Computed values

| Compound | Symmetry | System | Method | Result |
|---|---|---|---|---|
| ZrNbTe4 | C2/m | - | r²SCAN+D3(BJ) | density of states within about 0.2 eV of the Fermi level 0.528 states/eV per atom |
| Rb₂HgO₂ | I4/mmm | Se substituting for O, 1 in every 18 substituted | HISS | calculated widest gap near the Fermi level 4.189 eV; calculated gap between filled and empty levels 4.189 eV |
| ScAgSe₂ | P2₁2₁2₁ | (001) surface, 13.1 Å thick | DFT (LDA) | ionization potential 5.89 eV |
| TiTaNiAu | P4mm | - | SOGGA11 | density of states within about 0.4 eV of the Fermi level 0.544 states/eV per atom |